crystal; symmetry; case; functional; remark; result; observed
C2Ge5HfSi6; R3m, rhombohedral; -; r2SCAN+rVV10; -; formation enthalpy 0.14 eV atom⁻¹; -
AuO3Se; P-1, triclinic; -; rVV10; -; lowest Γ-point phonon frequency excluding acoustic modes (imaginary reported as negative) 40.48 cm-1; -
BaSr3Ni4Si4; I4mm; +2.25% biaxial strain in the (100) plane; r2SCAN meta-GGA; -; volume 25.3 Å3/atom; -
AuNiPb2; P-3m1, trigonal; -3.6% biaxial strain parallel to (10-10); PET-MAD-S 1.6 (machine-learned potential); without LO-TO splitting; top zone-centre optical mode 240 cm-1; -
RuSn; Pm-3m, cubic; -; DFT (PBEsol); doubtful; density of states N(E) averaged over approximately EF ± 0.4 eV 0.432 states/eV per atom; -
BaI6Rb2Sr; R3, rhombohedral; -; DFT (PBEsol); -; Debye temperature derived from elastic moduli 87.85 K; -
AlInSb2; R3m, rhombohedral; uniaxial [11-20] strain of +0.8%; r2SCAN meta-GGA; -; lowest Γ-point phonon frequency excluding acoustic modes (imaginary reported as negative) 30.97 cm-1; -
Sc2CuGa3; Pmm2; -; BEEF-vdW; -; calculated energy gap 0.00 eV; -
BiO10Sb3Si2; P1, triclinic; -; MACE-MPA-0+D3(BJ) (machine-learned potential); -; "S-wave velocity of the polycrystalline material 2.657 km s⁻¹; Debye temperature derived from elastic moduli 366.1 K"; -
Se2SnTe2V; P3m1, trigonal; -; DFT (PBEsol); -; "density of states N(E) averaged over approximately EF ± 0.2 eV 0.482 states/eV per atom; degree of spin polarisation around EF -6.88 %; largest on-site spin moment 1.170 μ_B"; -
GeSi2Ti2V; Cmmm, orthorhombic; -; DFT (PBEsol); -; electron-phonon resistivity at 300 K 53.8 μΩ-cm; -
Ag2Al2Cu2IrNi; P-4m2, tetragonal; -; r2SCAN+rVV10; -; calculated energy gap 0.00 eV; -
BeGe2MgP4; I-4, tetragonal; (001) in-plane biaxial strain of -3.6%, no out-of-plane cell relaxation; r2SCAN meta-GGA; -; static dielectric constant 10.7; -
AgGaHg2O4; I-42m, tetragonal; -; DFT (PBEsol); -; formation enthalpy -0.68 eV atom⁻¹; -
Cd2HgZn3S6; P3m1; -1% biaxial strain in the (10-10) plane; r2SCAN meta-GGA; -; "strain energy per atom 1.479 meV/atom; ⟨σ∥⟩ (tension positive) -1.059 GPa"; -
wurtzite boron phosphide; -; -; r2SCAN meta-GGA; -; highest Γ-point phonon frequency of the simulation cell 815.8 cm-1; -
Sn2Cd2Se3Te; Pm; -; DFT (PBEsol); -; density of states N(E) averaged over approximately EF ± 0.2 eV 0.105 states/eV per atom; -
AlC2Ti; P4/mmm, tetragonal; -; r2SCAN meta-GGA; -; "basal-plane resistivity due to electron-phonon scattering at 300 K 19.87 μΩ-cm; e-ph resistivity at 300 K (I ∥ c) 18.09 μΩ-cm; λe-ph 0.663; electron mean free path λ (300 K) 4.488 nm"; -
Ge2Si3Sn; Imm2, orthorhombic; -; AM05; -; formation enthalpy 0.09 eV atom⁻¹; -
CdLi4N2; R-3m, rhombohedral; -; DFT-LDA; -; volume 10.5 Å3/atom; -
Bi2Ca5O2; P4/mmm, tetragonal; -; DFT (PBEsol); doubtful; "one-third of the trace of the high-frequency dielectric tensor 9.688; directionally averaged long-wavelength refractive index 3.113"; -
Al4Ga3InP8; R3m, rhombohedral; -; PET-OMat-S (machine-learned potential); -; formation enthalpy -0.49 eV atom⁻¹; -
H2IRbSe; Pmma, orthorhombic; -; PBEsol+SOC; -; mh* (harmonic average over directions) 1.117 m_e; -
silver aluminum selenide; P3m1, trigonal; -; evGW0@r2SCAN; -; calculated min. direct gap 2.220 eV; AgAlSe2 (chalcopyrite, I-42d): band gap = 2.55 eV